Computed values

Compound & Space group & Case & Theory & Remark & Result \\
\hline
monoclinic Al5NAs4 & Cm & neutral vacant Al site (Va_Al) (site 1 of 5), 30-atom cell, from the pure elements & DFT (PBEsol) & doubtful & formation energy 3.48 eV \\
tetragonal Cu4Ni4Sr3 & I-42m & Y on the Sr site (Y_Sr), 1 in 9 & DFT (PBEsol) & doubtful: the average over energy may be far from the value at the Fermi level itself, and can even change the other way & density of states within about 0.4 eV of the Fermi level 0.491 states/eV per atom \\